First-principles data

## Al4AsP3 (#121)
LDA results
bulk modulus: 85 GPa

## Ge2Ni3PdSi2 (#6)
MACE-MPA-0 (machine-learned potential) results
bulk modulus: 140 GPa

## IrNiSi4 (#166)
MACE-MPA-0 (machine-learned potential) results
bulk modulus: 169 GPa

## CoMgO8Ti4 (#216)
PET-OMat-S (machine-learned potential) results
bulk modulus: 145 GPa

## Ag3Fe (#221)
PET-OMat-S (machine-learned potential) results
remark: not the ground state
bulk modulus: 98 GPa

## GeS4Sn (#82)
PET-OMAD-S (machine-learned potential) results
bulk modulus: 17 GPa

## MnAgAl2 (P4/mmm)
MACE-MPA-0 (machine-learned potential) results
bulk modulus: 111 GPa

## CuLi3 (#221)
PBE results
bulk modulus: 27 GPa

## Hg2ZnS3 (I-4m2)
PBEsol results
bulk modulus: 65 GPa

## Ge5Si3 (#215)
GFN1-xTB (tight binding) results
bulk modulus: 74 GPa

## Al8S3Se3Te2 (#156)
MACE-MPA-0+D3(BJ) (machine-learned potential) results
bulk modulus: 26 GPa

## hcp Al (#194), started as hcp
EAM (force field) results
bulk modulus: 66 GPa
lab value: Al (Fm-3m): bulk modulus = 75.5 GPa (99.996% purity)

## Hg2SSe (#156)
SevenNet-0 (machine-learned potential) results
bulk modulus: 44 GPa

## HgS5Zn4 (#160)
Stillinger-Weber (force field) results
bulk modulus: 80 GPa

## ScCu2InO4 (C2/m)
LDA results
bulk modulus: 150 GPa

## cubic O3SrTi
LDA results
bulk modulus: 201 GPa
lab value: bulk modulus = 174.1 GPa (adiabatic)

## Al2As3Ga (#119), on the lattice of GaAl2P3
PBEsol results
bulk modulus: 115 GPa

## LiAlTe2 (R-3m)
PET-OMat-S (machine-learned potential) results
bulk modulus: 34 GPa

## Mg5O7Zn2 (#12)
rigid-ion Morse (force field) results
bulk modulus: 174 GPa

## GaP (#216), on the lattice of InP
GFN1-xTB (tight binding) results
bulk modulus: 30 GPa
lab value: unstrained GaP (zincblende, F-43m): bulk modulus = 88.7 GPa

## L12 NbCo3 (Pm-3m), at 7.5 GPa
PET-OMAD-S (machine-learned potential) results
bulk modulus: 284 GPa

## BaO3Ti (#221), on the lattice of BaSnO3
PBEsol results
bulk modulus: 108 GPa
lab value: unstrained BaO3Ti (cubic perovskite, Pm-3m): bulk modulus = 200 GPa

## Ge2Si2TaTi3 (#47)
MACE-MPA-0 (machine-learned potential) results
bulk modulus: 140 GPa

## BiCaMg2P (#156)
PET-OMat-S+D3(BJ) (machine-learned potential) results
bulk modulus: 49 GPa